Q: What does r2SCAN+rVV10 give for YSc3Se6 in R3, no. 146?
A: The density is 4.61 g/cm³, the energy above competing phases is 51 meV/atom and the cohesive energy is 5.29 eV/atom.

Q: What does r2SCAN meta-GGA give for Rb4Sc14Se14S7 in R3?
A: The shear modulus is 22 GPa and the Young's modulus is 56 GPa.

Task: estimate the r2SCAN+rVV10 result for Ac2CoGe in R3m, no. 160.
Answer: largest atomic moment 1.14 μB, magnetisation 0.07 T, size of the spin polarisation at Fermi level 46 % and lead of parallel spins over the best other order 10 meV per magnetic atom

Task: estimate the r2SCAN meta-GGA result for CsNi2B2 in C2/m, no. 12.
Answer: net magnetic moment 0.00 μB per atom

Task: estimate the r2SCAN meta-GGA result for Pt3Ge2 in Cmcm, no. 63.
Answer: net magnetic moment 0.00 μB per atom

Q: What does a learned potential, on a structure that the potential relaxed and DFT didn't give for Ta25InTe6Se4 in P4, no. 75?
A: The volume by a learned potential, on a structure that it relaxed and DFT didn't is 21.19 Å³ per atom, the formation energy by a learned potential, on a structure that it relaxed and DFT didn't is -0.284 eV per atom and the energy above rivals by a learned potential, on a structure that it relaxed and DFT didn't is 43 meV per atom.

Q: What does r2SCAN meta-GGA give for the (114) surface plane of FeAl3Sb4 in P-4m2, no. 115?
A: The ionization potential is 4.86 eV.

Task: estimate the HSE06 hybrid DFT result for BaThS4 in P21.
Answer: calculated band gap 1.75 eV

Q: What does r2SCAN+rVV10 give for the (001) surface plane of Zr2N2Te in I4/mmm, no. 139 (remark: may be polar)?
A: The surface energy is 1.62 J/m².

Task: estimate the r2SCAN meta-GGA result for BaNd2Ir2H12Te in C2/m.
Answer: density 6.88 g/cm³ and energy above competing phases 10 meV/atom

Q: What does the study of adsorption in BEEF-vdW (on RPBE's structures) give for the (010) surface of La2NiCu2 in Cmcm?
A: The spread of the adsorption energy of N over BEEF-vdW's ensemble is 0.28 eV.

Task: estimate the r2SCAN meta-GGA result for TiTa2B6 in P6/mmm, no. 191.
Answer: cohesive energy 7.26 eV/atom and states at Fermi level 0.237 per eV per atom